gaseous SiMe2(tBu)⁻, singlet, anion of: (tert-butyl)dimethylsilicon by ωB97X-D3(BJ) => Hirshfeld charge on the Si atom -0.13 e, Hirshfeld charge on each methyl ligand -0.26 e, Hirshfeld charge on the tert-butyl ligand -0.36 e